Within r²SCAN-D4//ωB97X-D3(BJ), the NbH4F···SiH3F product complex formed by gas-phase ligand exchange between NbH3F2 and SiH4 (singlet) (remark: not checked against measurements) is found to have a relative enthalpy at 298 K (vs. separated reactants) of 6.4 kJ mol⁻¹. Within PBE0-D3(BJ)//ωB97X-D3(BJ), the prereaction complex for the ligand exchange HfI4(g) + SiH(CH3)3(g) → HfHI3(g) + SiI(CH3)3(g) (singlet) (remark: not checked against measurements) is found to have a relative enthalpy at 298 K (vs. separated reactants) of -39.2 kJ mol⁻¹.